## vacancy-ordered double perovskite Cs2SnI6, Bi_Sn center, 1 out of 4
DFT-PBEsol results
lattice parameter a: 11.57 angstrom
⟨dNN⟩ (dopant site, 6-fold coordination): 3.052 angstrom
change in cell volume per atom: 0.576 %

## monoclinic In5GaAs6 [Pm], Se_As center (site 4 of 6), 8.33% Se doping
DFT-PBE results
lattice parameter a: 7.543 angstrom
length of lattice vector b: 4.345 angstrom
unit cell dimension c: 10.63 angstrom
⟨dNN⟩ (dopant site, 4-fold coordination): 2.771 angstrom
change in cell volume per atom: 1.357 %

## AlGa2B3N6 [Cm]
DFT-r2SCAN results
lattice parameter a: 4.985 angstrom
length of lattice vector b: 8.633 angstrom
unit cell dimension c: 5.015 angstrom
theoretical density: 4.613 g/cm^3
average nearest-neighbor distance: 1.646 angstrom
cell angle beta (conventional cell): 109.3 °

## monoclinic TiTaS2Te2 [C2/m]
PBE+D3(BJ) results
lattice parameter a: 13.76 angstrom
length of lattice vector b: 3.462 angstrom
unit cell dimension c: 6.026 angstrom
theoretical density: 6.780 g/cm^3
average nearest-neighbor distance: 2.544 angstrom
cell angle beta (conventional cell): 110.7 °

## Al6As2PSb3 [P31m], Ga substituting for Al (next to 1 As and 3 Sb), 1 in 18
DFT-PBEsol results
lattice parameter a: 7.187 angstrom
unit cell dimension c: 6.839 angstrom
⟨dNN⟩ (dopant site, 4-fold coordination): 2.558 angstrom
change in cell volume per atom: -0.144 %

## monoclinic ordered SnS1.75Se0.25 [Pm]
PBE+D3(BJ) results
lattice parameter a: 6.387 angstrom
length of lattice vector b: 3.690 angstrom
unit cell dimension c: 11.71 angstrom

## CuPt-ordered GaAs0.5Sb0.5
DFT-PBEsol results
lattice parameter a: 4.177 angstrom
unit cell dimension c: 20.48 angstrom

## cubic BaPtSi [P2_13], Au_Pt center, 1 out of 8
DFT-PBE results
lattice parameter a: 6.722 angstrom
⟨dNN⟩ (dopant site, 3-fold coordination): 2.502 angstrom
change in cell volume per atom: 0.691 %